Computed values

formula & symmetry & case & functional & remark & result \\
\hline
dried amorphous SiO2, with strained, exposed Si and 1.4 free OH per nm² & - & reaction O-H* + Hf(NMe2)4 → O-Hf(NMe2)3* + HNMe2 (Hf(NMe2)4 = tetrakis(dimethylamido)hafnium) at a full inhibitor layer of butanethiol (bound by BuSH → C4H9S* + H*; 0.7 per nm²), 1.45 nm² cell & r2SCAN+rVV10 & not checked against measurements; one patch of a glass that a learned potential made; the slab has a lower form & energy of the adsorbed products relative to the separated reactants -2.26 eV; overall energy change of reaction from isolated reactants to isolated products -1.57 eV \\
subsurface nitrogen occupying an interstitial position in Mo(110) & - & weakest-bound N at 5.3 atoms/nm² (3/cell), most stable subsurface site at depth ≤ 2.15 Å, others still adsorbed & rev-vdW-DF2 & - & ν_min(N) (lowest of 3 modes, fixed host) 425 1/cm; vibrational wavenumber of N in the frozen host (intermediate mode of three) 544 1/cm; vibrational wavenumber of N in the frozen host (highest of its three modes) 693 1/cm \\
wurtzite AlN with In on 16.7% of the cation sites and Gd on 16.7% of the cation sites & - & stress-free, one quasi-random Al32In8Gd8N48 cell & r2SCAN+rVV10 & - & average Z*_Born(Al) for directions perpendicular to c 2.61 e; mean Born dynamical charge of Al along [0001] or [001] (c axis) 2.73 e; average Z*_Born(In) for directions perpendicular to c 2.70 e; mean Born dynamical charge of In along [0001] or [001] (c axis) 2.93 e; average Z*_Born(Gd) for directions perpendicular to c 3.18 e; mean Born dynamical charge of Gd along [0001] or [001] (c axis) 3.32 e \\
InAu₂Y₂ & P4/mbm, #127 & relaxed using the r2SCAN functional & PBEsol & - & average carrier speed at the Fermi level 4.82 ×10⁵ m/s \\
B3-type Ga₀.₇₅Sc₀.₂₅N with B at 8.33% cation-site occupancy & - & fully relaxed, single Ga₃₂Sc₁₂B₄N₄₈ SQS & PBEsol & not checked against measurements & a-axis lattice constant 4.531 Å \\
TaC & Fm-3m & randomly placed Si atoms on Ta sites, 2.9 per 100 lattice sites, or 6% of the Ta sites, atoms at rest, averaged over directions & LDA + Kubo-Greenwood on PBEsol geometries & not checked against measurements & residual (zero-temperature) resistivity 29.3 μΩ cm; residual resistivity per unit defect concentration 10 μΩ cm per % of sites \\
monoclinic P21/c HfO₂ with 6.25% cation-site Al doping and 1.56% of O sites vacant for charge compensation & - & film constrained in plane to the (111) net of the polar phase, biaxially strained by +2%, own lowest-energy orientation, alloy modeled by one Hf₃₀Al₂O₆₃ SQS & r2SCAN+rVV10 & not checked against measurements & energy above the polar Pca2_1 film 5.7 meV per formula unit \\
Cu₂CaSi₂ & I4/mmm, #139 & J ∥ [11̄0] on (111), single crystal, Fuchs-Sondheimer-type diffuse surfaces with p = 0 & r2SCAN + a Boltzmann size-effect model & not checked against measurements; its bulk resistivity comes from a calculation that missed its lab check & square-wire resistivity at 295 K and 5 nm linewidth 33.8 μΩ cm; square-wire resistivity at 295 K and 10 nm linewidth 21.6 μΩ cm; square-wire resistivity at 295 K and 20 nm linewidth 15.4 μΩ cm \\